DFT results

## WS4 (space group C2, monoclinic)
r²SCAN+D4 results
density: 4.93 g/cm³
energy above competing phases: 42 meV/atom

## LiSrB3S6 (space group Cc, monoclinic)
r²SCAN results
density: 2.28 g/cm³
energy above competing phases: -5 meV/atom
cohesive energy: 4.65 eV/atom

## Sm2SiO4Te (space group Pbcm)
r²SCAN results
density: 6.98 g/cm³
energy above competing phases: -21 meV/atom
measured: Sm2SiO4Te (monoclinic): density 6.5 g/cm³ (single crystal, 153 K, calculated from X-ray cell)

## Lu3Zr2Bi3 (space group P63/mcm)
GGA-PBE results
density: 10.74 g/cm³
energy above competing phases: 18 meV/atom
cohesive energy: 4.58 eV/atom
states at Fermi level: 0.50 per eV per atom

## Ag2CuAsS4 (space group I-4)
r²SCAN results
density: 4.78 g/cm³
energy above competing phases: 13 meV/atom
cohesive energy: 3.23 eV/atom

## Ba2GaO3F (space group I4mm, tetragonal)
r²SCAN+rVV10 results
density: 6.36 g/cm³
cohesive energy: 5.40 eV/atom

## half-Heusler LiAlSi
r²SCAN results
density: 1.99 g/cm³
energy above competing phases: -115 meV/atom
cohesive energy: 3.53 eV/atom

## PbBeB2O5 (space group P21/c, monoclinic)
r²SCAN results
density: 5.73 g/cm³
energy above competing phases: -15 meV/atom
cohesive energy: 6.13 eV/atom

## SnF2 (space group Pna21)
r²SCAN results
density: 4.83 g/cm³
cohesive energy: 4.04 eV/atom
measured: SnF2 (C2/c): cohesive energy 3.81 eV per atom (heats of formation); SnF2 (monoclinic, C2/c): density 4.78 g/cm³ (292 K)

## Ti3Os2BeGa3 (space group P-62m, hexagonal)
r²SCAN results
density: 9.42 g/cm³
energy above competing phases: 144 meV/atom
cohesive energy: 5.19 eV/atom
states at Fermi level: 0.39 per eV per atom

## ThHg (space group Pm-3m)
r²SCAN results
density: 12.85 g/cm³
energy above competing phases: 49 meV/atom
cohesive energy: 3.44 eV/atom
states at Fermi level: 0.85 per eV per atom

## LaCoGe3 (space group I4mm, tetragonal)
r²SCAN results
density: 7.43 g/cm³
energy above competing phases: -45 meV/atom
cohesive energy: 4.63 eV/atom
states at Fermi level: 0.35 per eV per atom

## Cd2AuAlTe4 (space group I-42m)
r²SCAN+rVV10 results
density: 6.23 g/cm³
energy above competing phases: 41 meV/atom
cohesive energy: 2.93 eV/atom

## CsTaMoO6 (space group Cc, monoclinic)
r²SCAN results
density: 5.91 g/cm³
energy above competing phases: -33 meV/atom
cohesive energy: 6.09 eV/atom

## WSe2 (space group P-6m2)
r²SCAN+D4 results
density: 8.34 g/cm³
energy above competing phases: 23 meV/atom
measured: WSe2 (P63/mmc): density 9.2 g/cm³

## BaCaNCl (space group P21/m, monoclinic), no spin
r²SCAN+rVV10 results
density: 4.11 g/cm³
cohesive energy: 4.37 eV/atom

## La2O2Te (space group I4/mmm, tetragonal)
r²SCAN results
density: 6.47 g/cm³
energy above competing phases: -220 meV/atom
cohesive energy: 6.46 eV/atom

## ThSnS (space group I4/mmm, tetragonal)
r²SCAN results
density: 8.51 g/cm³
cohesive energy: 5.55 eV/atom
states at Fermi level: 0.397 per eV per atom

## In3AsSe3 (space group R3m, rhombohedral)
r²SCAN+rVV10 results
density: 5.46 g/cm³
cohesive energy: 3.31 eV/atom

## Ag3TeI (space group Cc)
r²SCAN+rVV10 results
density: 7.28 g/cm³
energy above competing phases: 40 meV/atom
cohesive energy: 2.81 eV/atom

## TiSnPo (space group P4/nmm, tetragonal)
r²SCAN+rVV10 results
density: 8.87 g/cm³
energy above competing phases: 87 meV/atom
cohesive energy: 3.94 eV/atom
states at Fermi level: 0.35 per eV per atom

## ScZrTc (space group P4/nmm, tetragonal)
r²SCAN+rVV10 results
density: 6.54 g/cm³
energy above competing phases: 8 meV/atom
cohesive energy: 5.87 eV/atom
states at Fermi level: 0.57 per eV per atom

## V2Ga4Ge (space group P4/mbm, tetragonal)
r²SCAN+rVV10 results
density: 7.06 g/cm³
energy above competing phases: 19 meV/atom
cohesive energy: 3.97 eV/atom
states at Fermi level: 0.37 per eV per atom

## Lu2PS (space group I41/amd, tetragonal)
r²SCAN results
density: 8.50 g/cm³
energy above competing phases: -10 meV/atom
cohesive energy: 5.77 eV/atom
states at Fermi level: 0.28 per eV per atom

## Ca2H3I (space group P-3m1, trigonal)
r²SCAN+rVV10 results
density: 3.54 g/cm³
energy above competing phases: 26 meV/atom
cohesive energy: 3.12 eV/atom

## Fe2CoRh (space group Fm-3m, cubic)
GGA-PBE results
density: 8.99 g/cm³
energy above competing phases: 45 meV/atom
cohesive energy: 5.16 eV/atom
states at Fermi level: 0.96 per eV per atom

## MgCuGa (space group P63/mmc, hexagonal)
GGA-PBEsol results
density: 5.62 g/cm³
states at Fermi level: 0.29 per eV per atom

## Ca3Rh4Ge4 (space group I-43m, cubic)
LDA results
density: 6.59 g/cm³
states at Fermi level: 0.41 per eV per atom

## NbO2Br (space group Ama2, orthorhombic)
r²SCAN+rVV10 results
density: 4.40 g/cm³
energy above competing phases: 35 meV/atom
cohesive energy: 5.83 eV/atom

## IrAl3 (space group Pm-3n, cubic)
r²SCAN results
density: 7.88 g/cm³
energy above competing phases: 70 meV/atom
states at Fermi level: 0.14 per eV per atom

## Bi2Se3 (space group C2/c, monoclinic)
r²SCAN+rVV10 results
density: 7.10 g/cm³
energy above competing phases: 68 meV/atom
cohesive energy: 3.01 eV/atom
measured: Bi2Se3 (R-3m): cohesive energy 2.62 eV per atom (heats of formation); Bi2Se3 (hexagonal, R-3m): density 7.5 g/cm³ (298 K)

## MgTh2N2S2 (space group R-3m, rhombohedral)
r²SCAN results
density: 7.18 g/cm³
energy above competing phases: 21 meV/atom
cohesive energy: 6.23 eV/atom